Computed values

| Formula | Symmetry | System | Functional | Result | experimental value |
|---|---|---|---|---|---|
| orthorhombic iron boride Fe3B4 | Immm, #71 | - | DFT (r2SCAN) | calculated bandgap energy 0.0 eV | - |
| Li2ScHfN3 | P2/m | - | DFT (r2SCAN) | calculated bandgap energy 1.3 eV | - |
| rhombohedral cesium actinium oxide CsAcO2 | R-3m, #166 | - | r²SCAN+rVV10 | E_f -2.8 eV atom⁻¹ | - |
| La3NTe3 | C2/m | (110) surface | r²SCAN+rVV10 | surface energy per unit area 0.6 J/m2 | - |
| monoclinic BiMg2ScMo6O24 | P21, #4 | - | DFT (r2SCAN) | G-modulus 22 GPa; elastic modulus (E) 48 GPa | - |
| tetragonal TlCu2GeTe4 | I-42m, #121 | - | r²SCAN+rVV10 | G-modulus 10 GPa; elastic modulus (E) 28 GPa | - |
| trigonal Rh2In2Sn intermetallic | P-3m1, #164 | - | DFT (r2SCAN) | net magnetic moment μ 0.0 μ_B/atom | - |
| triclinic CuS4O13 | P-1, #2 | - | r²SCAN+U+rVV10 | mass per unit volume 2.85 g/cm3; decomposition energy ΔE_d (compound minus competing phases) 6 meV/atom | - |
| Ga3AsTe3 | R3m | - | r²SCAN+rVV10 | mean atomic volume 28 A^3/atom | - |
| trigonal silver titanium sulfide Ag4Ti3S8 | P3m1, #156 | - | r²SCAN+rVV10 | E_f -0.8 eV atom⁻¹ | - |
| scheelite-type TlReO4 | - | - | hybrid DFT (HSE06) | calculated minimum vertical gap between the valence and conduction bands 4.69 eV; bandgap calculated with spin–orbit coupling (SOC) 4.53 eV; mass per unit volume 6.45 g/cm3; decomposition energy ΔE_d (compound minus competing phases) -198 meV/atom | TlReO4 (phase not stated): density 6.89 g/cm³ |
| monoclinic lanthanum copper sulfide LaCuS2 | P21/c, #14 | (0 0 1) facet | DFT (r2SCAN) | surface energy per unit area 0.6 J/m2 | - |